DFT results

We ran AM05 on Ti2TaMoPt4Al8 (Fmm2) (remark: doubtful: it includes the strain energy of another functional's geometry) and found that its alloy formation enthalpy from the Pmm2 parent compounds TiMoPt2Al4 and TiTaPt2Al4 is 1.607 meV/atom.